Simulation summary

Cl-modified Al(111) (1.2 Cl nm⁻² added to the bare surface), recoil ejection of Cl from the surface, outward normal impulse on an outermost chlorine atom bound to 1 surface aluminum atom, recoil energy 4.799 eV, one trajectory in a 0.83 nm² simulation cell at 0 K | r2SCAN molecular dynamics (remark: the fragment may still share charge with the slab where its flight was stopped) | force pulling the Cl atom back toward the surface at 10.26 fs 1.93 eV/Å | force pulling the Cl atom back toward the surface at 22.32 fs 1.67 eV/Å | force pulling the Cl atom back toward the surface at 36.21 fs 1.23 eV/Å | force pulling the Cl atom back toward the surface at 49.36 fs 0.88 eV/Å | force pulling the Cl atom back toward the surface at 67.1 fs 0.57 eV/Å | force pulling the Cl atom back toward the surface at 83.32 fs 0.22 eV/Å
originally bare, Si–O–Si-bridged α-quartz SiO$_2$(0001) to which HCl has been added at 0.7 per nm², recoil ejection of Cl from the surface, outward normal impulse on an outermost chlorine atom bound to 1 surface silicon atom, recoil energy 6.191 eV, one trajectory in a 1.44 nm² simulation cell at 0 K | r2SCAN molecular dynamics | force pulling the Cl atom back toward the surface at 10.3 fs 3.60 eV/Å | force pulling the Cl atom back toward the surface at 20.8 fs 3.14 eV/Å | force pulling the Cl atom back toward the surface at 34.3 fs 2.40 eV/Å | force pulling the Cl atom back toward the surface at 52.3 fs 1.04 eV/Å | force pulling the Cl atom back toward the surface at 76.3 fs 0.55 eV/Å | force pulling the Cl atom back toward the surface at 104.8 fs 0.23 eV/Å